According to DFT-r2SCAN, Ni2Pd6H (311) (Fm-3m, no. 225) has an E_surf of 1.55 J/m^2.
At the DFT-HSE06 level, Li5BO4 (Pbca, no. 61) shows a calculated VBM–CBM gap of 7.60 eV.
At the DFT-r2SCAN level, Gd2MgO4 (Pnma, no. 62) shows a formation enthalpy of -3.41 eV per atom.
According to r²SCAN+rVV10, BaPbSn (Pnma, no. 62) has a D_calc of 6.98 g cm⁻³, a decomposition energy (negative if stable) of 35 meV atom⁻¹ and an E_coh of 3.58 eV per atom.
At the DFT-r2SCAN level, Nb3Cr2In (Fd-3m, no. 227) shows a formation enthalpy of 0.26 eV per atom.
According to r²SCAN+rVV10, In5BiSe (P3, no. 143) has a V/N of 28.7 Å³/atom.
According to DFT-HSE06, AuCrS2 (P63/mmc, no. 194) has a calculated VBM–CBM gap of 1.92 eV.
According to r²SCAN+rVV10, LaYIrO5 (C2/m, no. 12) has a formation enthalpy of -2.74 eV per atom.
At the DFT-r2SCAN level, Mg3MoN4 (101) (P1, no. 1) (remark: may be polar) shows an E_surf of 1.29 J/m^2.
According to DFT-PBEsol, MnCo3 (Pm-3m) has a formation enthalpy of 0.04 eV per atom.
At the DFT-r2SCAN level, CrNiC (Pmc21, no. 26) shows a D_calc of 7.13 g cm⁻³, a decomposition energy (negative if stable) of 164 meV atom⁻¹, an E_coh of 5.09 eV per atom and a total density of states (TDOS) at EF of 0.32 per eV per atom.
At the r²SCAN+rVV10 level, Ni3RuSb3 (P21, no. 4) shows a formation enthalpy of -0.18 eV per atom.
At the DFT-r2SCAN level, W2Re10C7 (P-6m2, no. 187) shows a formation enthalpy of -0.10 eV per atom.
At the r²SCAN+rVV10 level, Mo2Mn3Si (P63/mmc, no. 194) shows a max. atomic moment of 2.39 μ_B, a saturation magnetisation μ_0M_s of 0.00 T, a magnitude of the spin polarization at the Fermi level of 0.00 % and an energy of the lowest non-ferromagnetic order relative to the ferromagnetic state of -45 meV per magnetic atom.
According to DFT-r2SCAN, CuHgF8 (P-1) has a D_calc of 5.28 g cm⁻³, a decomposition energy (negative if stable) of 124 meV atom⁻¹ and an E_coh of 2.22 eV per atom.
According to DFT-r2SCAN, Mn4N3 (P4/nmm) has a net spin moment of 0.00 μ_B/atom.
At the DFT-r2SCAN level, the (311) surface of MgMn2Zn (Fm-3m) shows an E_vac − EF of 3.68 eV.
According to DFT-r2SCAN, Ge2N (P-1) has a D_calc of 5.14 g cm⁻³ and a decomposition energy (negative if stable) of 91 meV atom⁻¹.
According to r²SCAN+U, the (11-2) surface of SrGdMnFeO6 (P21) (remark: may be polar) has an E_surf of 1.39 J/m^2.
At the DFT-HSE06 level, SrLa2MnAl2O9 (I4/mmm, no. 139) shows a calculated VBM–CBM gap of 3.50 eV.
At the DFT-r2SCAN level, MnPtCu (Pmmm, no. 47) shows a D_calc of 12.70 g cm⁻³, an E_coh of 4.74 eV per atom and a total density of states (TDOS) at EF of 0.151 per eV per atom.
At the DFT-r2SCAN level, GdInO2 (P3m1, no. 156) (remark: the magnetic order is undecided) shows a max. atomic moment of 6.87 μ_B, a saturation magnetisation μ_0M_s of 0.00 T, a magnitude of the spin polarization at the Fermi level of 0.00 % and an energy of the lowest non-ferromagnetic order relative to the ferromagnetic state of -4 meV per magnetic atom.
According to r²SCAN+rVV10, Sc2V3Sb4 (P21/m, no. 11) has a formation enthalpy of -0.60 eV per atom.
According to r²SCAN+rVV10, Si2S5 (Cmcm, no. 63) has a calculated VBM–CBM gap of 1.80 eV.